DFT results

| formula | space group | method | net magnetic moment [μB/atom] |
|---|---|---|---|
| monoclinic Co₂HTeO₆ | #4 | r²SCAN | 0.00 |